Calculated properties

crystal; symmetry; system; functional; remark; result
Si3 Sn1; C2/m; -; DFT-PBE; -; "lattice parameter a 15.24 angstrom; lattice constant b 3.961 angstrom; cell parameter along the c axis 7.098 angstrom"
Ge3 Si1 Sn2; Imm2; -; DFT-PBEsol; doubtful; DOS near EF (about ±0.2 eV) 0.056 states/eV per atom
GeSi3; P21/m; (010) surface, 3.9 Å film, hydrogen-capped; DFT-HSE06; -; calculated minimum direct energy gap 4.003 eV
RuNi2AgAl4; P4/mmm; neutral Ni vacancy (site 1 of 2), 32-atom cell, from the pure elements; DFT (LDA); -; formation energy E_f 1.2 eV